DFT results

When a neutral missing niobium atom (v_Nb) (site 1 of 3) in Nb₅Ge [Cmmm, orthorhombic] (24-atom supercell, Ge-rich conditions) is calculated with HSE06 (remark: doubtful: it includes the strain energy of another functional's geometry), the formation energy is 1.77 eV.
When the neutral strontium self-interstitial (Srᵢ) in rock-salt strontium sulfide (32-atom supercell, S-rich conditions) is calculated with r2SCAN, the formation energy is 9.65 eV.
We ran vdW-DF-cx on a neutral Mo-on-Ta antisite (site 2 of 2) in Ta3Mo5 [Cmmm] (32-atom cell, Mo-rich) (remark: doubtful: it includes the strain energy of another functional's geometry) and found that its formation energy is -0.09 eV.
We ran r2SCAN on neutral magnesium on the indium site (Mg_In) (site 1 of 2) in MgIn₂HfO₆ [R3, rhombohedral] (relative to the pure elements, supercell of 40 atoms) and found that its formation energy is 0.06 eV.
We ran r2SCAN on a neutral missing molybdenum atom (v_Mo) in Chevrel-phase NaMo₆Se₈ (relative to the pure elements, supercell of 30 atoms) and found that its formation energy is 2.52 eV.
When neutral hydrogen at an interstitial site (Hᵢ) in IrPt₇ [Fm-3m, cubic] (32-atom supercell, Ir-rich conditions) is calculated with HSE06 (remark: doubtful: it includes the strain energy of another functional's geometry), the formation energy is 0.37 eV.
We ran r2SCAN on neutral magnesium on the cadmium site (Mg_Cd) in ordered Mg₀.₅Cd₀.₂₅Zn₀.₂₅Te [Cm, monoclinic] (relative to the pure elements, supercell of 32 atoms) and found that its formation energy is -0.97 eV.
When neutral zinc on the scandium site (Zn_Sc) (site 3 of 3) in Sc₆ZnGeN₈ [P-42m, tetragonal] (relative to the pure elements, supercell of 32 atoms) is calculated with SevenNet-0 (machine-learned potential), the formation energy is 4.27 eV.
We ran HSE06 on the neutral nickel self-interstitial (Niᵢ) in NiZnAs [P4/nmm, tetragonal] (relative to the pure elements, supercell of 24 atoms) (remark: doubtful: it includes the strain energy of another functional's geometry) and found that its formation energy is 0.37 eV.
We ran PBEsol on a neutral missing ruthenium atom (v_Ru) in SrPdRuGe₂ [I-4m2, tetragonal] (relative to the pure elements, supercell of 25 atoms) and found that its formation energy is 0.99 eV.
We ran optB86b-vdW on a neutral missing tellurium atom (v_Te) in TaMoSe₃Te [Pmm2, orthorhombic] (relative to the pure elements, supercell of 24 atoms) (remark: doubtful: it includes the strain energy of another functional's geometry) and found that its formation energy is 2.31 eV.
We ran r2SCAN on a neutral missing platinum atom (v_Pt) in Zr₆PtIn [Pm-3, cubic] (relative to the pure elements, supercell of 32 atoms) and found that its formation energy is 5.08 eV.
We ran r2SCAN+rVV10 on a neutral Ti-on-Pt antisite in TiPtS3Se [Cm] (36-atom cell, from the pure elements) and found that its formation energy is -3.07 eV.
When a neutral missing carbon atom (v_C) (next to 3 Mo and 3 Zr) in Zr₂Ta₂MoC₅ [C2/m, monoclinic] (relative to the pure elements, supercell of 30 atoms) is calculated with r2SCAN+SOC (remark: doubtful: it includes the strain energy of another functional's geometry), the formation energy is -0.02 eV.
When neutral lithium on the tellurium site (Li_Te) (next to 2 Bi, 3 Li and 1 Y) in Li₂YBiTe₄ [P2/m, monoclinic] (relative to the pure elements, supercell of 32 atoms) is calculated with r2SCAN+D3(BJ), the formation energy is 1.65 eV.
We ran r2SCAN+D4 on a neutral missing tellurium atom (v_Te) (site 3 of 7) in Bi₂Sb₄S₂Te₇ [P3m1, trigonal] (relative to the pure elements, supercell of 45 atoms) (remark: doubtful: it includes the strain energy of another functional's geometry) and found that its formation energy is 1.45 eV.
We ran PBEsol on a neutral Zr-on-Te antisite (next to 4 Zr) in a sheet of ZrTe3 (32-atom cell, Te-rich) and found that its formation energy is 4.66 eV.
We ran PBEsol on a neutral missing phosphorus atom (v_P) in GaBNP [Pmc2₁, orthorhombic] (relative to the pure elements, supercell of 32 atoms) and found that its formation energy is 2.85 eV.
When a neutral missing nitrogen atom (v_N) (site 1 of 3) in In₂GaN₃ [P-4m2, tetragonal] (relative to the pure elements, supercell of 48 atoms) is calculated with N12 (remark: doubtful: it includes the strain energy of another functional's geometry), the formation energy is 1.73 eV.
We ran HSE06 on a neutral missing silver atom (v_Ag) in CaLaAgSe₃ [P2₁/m, monoclinic] (relative to the pure elements, supercell of 24 atoms) (remark: doubtful: it includes the strain energy of another functional's geometry) and found that its formation energy is 1.23 eV.
We ran PET-OMat-S (machine-learned potential) on neutral silicon on the germanium site (Si_Ge) in LaIrGe₂Si [I4mm, tetragonal] (relative to the pure elements, supercell of 25 atoms) and found that its formation energy is -0.21 eV.
When a neutral missing oxygen atom (v_O) (site 3 of 3) in lithium manganese borate (LiMnBO₃) [P-6, hexagonal] (relative to the pure elements, supercell of 36 atoms) is calculated with r2SCAN (remark: not the ground state), the formation energy is 6.36 eV.
When neutral silicon on the gold site (Si_Au) in SrAuSi [P6₃/mmc, hexagonal] (relative to the pure elements, supercell of 24 atoms) is calculated with r2SCAN, the formation energy is -0.03 eV.
When neutral rubidium on the calcium site (Rb_Ca) in Rb₂CaMgBi₂ [P-4m2, tetragonal] (relative to the pure elements, supercell of 24 atoms) is calculated with r2SCAN+D3(BJ), the formation energy is 2.73 eV.
When neutral nitrogen on the carbon site (N_C) in HfZr₃CN₃ [Pm-3m, cubic] (relative to the pure elements, supercell of 32 atoms) is calculated with r2SCAN+rVV10 (remark: doubtful: it includes the strain energy of another functional's geometry), the formation energy is -1.79 eV.
When a neutral missing copper atom (v_Cu) (site 2 of 3) in Pt₂NiCu₅ [Pbam, orthorhombic] (relative to the pure elements, supercell of 32 atoms) is calculated with rVV10 (remark: doubtful: it includes the strain energy of another functional's geometry), the formation energy is 0.83 eV.
When a neutral As vacancy (site 7 of 8) in In5Al3As8 [Cm] (32-atom cell, from the pure elements) is calculated with r2SCAN+D3(BJ) (remark: doubtful: it includes the strain energy of another functional's geometry), the formation energy is 3.06 eV.
We ran PET-OMAD-S (machine-learned potential) on neutral yttrium on the scandium site (Y_Sc) in YSc₂N [R-3m, rhombohedral] (relative to the pure elements, supercell of 36 atoms) and found that its formation energy is 0.34 eV.
When neutral boron at an interstitial site (Bᵢ) in Au₃In₄ [C2/m, monoclinic] (28-atom supercell, Au-rich conditions) is calculated with PET-MAD-S 1.6 (machine-learned potential) (remark: doubtful), the formation energy is 2.57 eV.
When a neutral N vacancy (next to 2 Ga and 2 In) in InGa4N5 [Imm2] (30-atom cell, from the pure elements) is calculated with PET-OMat-S+D3(BJ) (machine-learned potential), the formation energy is 1.65 eV.
We ran r2SCAN on a neutral missing iron atom (v_Fe) (3-fold site) in Fe₁₂B₅Si [Immm, orthorhombic] (relative to the pure elements, supercell of 36 atoms) and found that its formation energy is 1.55 eV.
When a neutral missing copper atom (v_Cu) in PtCu₂Al [P4/mmm, tetragonal] (relative to the pure elements, supercell of 32 atoms) is calculated with r2SCAN, the formation energy is 0.97 eV.